Calculated properties

tetragonal (P42/nmc) ZrO2 with Sn on 6.25% of the cation sites and uncompensated vacancies on 1.56% of the O sites, stress-free, one quasi-random Zr30Sn2O63 cell by r²SCAN+rVV10 => average QTAIM atomic charge of Sn 2.02 e, average QTAIM atomic charge of Zr 2.69 e, average QTAIM atomic charge of O -1.35 e